Within optB88-vdW, the neutral point defect Pt_La (14-fold site) in rhombohedral La₃Pt₂ [R3̄, no. 148] (La-rich case, periodic cell with 30 atoms) (remark: doubtful: it includes the strain energy of another functional's geometry) is found to have an E_f of 1.4 eV.
Within HSE06 hybrid DFT, the (100) surface of MnBiS2Br [C2/m] (6.2 Å film) (remark: not the ground state) is found to have a magnetic moment per atom of 1.0 μB/atom.
Within BEEF-vdW, the point defect Ta_Hf in cubic Hf₃Si [Pm3̄n, no. 223] (1-in-24 replacement) (remark: doubtful: it includes the strain energy of another functional's geometry) is found to have a substitutional energy of 0.1 eV.
ScAgCuIn [F-43m] was studied in DFT (PBEsol), where its a equals 6.513 Å.
Within DFT (PBEsol), a (010)-oriented surface of monoclinic LaPtGeSi [P2₁/m, no. 11] (13.0 Å thick) is found to have a density of states within about 0.2 eV of the Fermi energy of 0.451 states/eV per atom.
orthorhombic Ir₆Zn₅Ge [Cmmm, no. 65] was studied in DFT (PBEsol), where its heat of formation equals -0.2 eV/atom.
Within r2SCAN meta-GGA, monoclinic LaZnAl [C2/m, no. 12] is found to have a density of states within about 0.4 eV of the Fermi energy of 0.489 states/eV per atom.
An atomically thin sheet of monoclinic Sb₄S₂SeTe₃ [Cm, no. 8] (1-layer-thick film) was studied in HSE06+D3(BJ), where its computed direct gap Eg,dir equals 1.439 eV.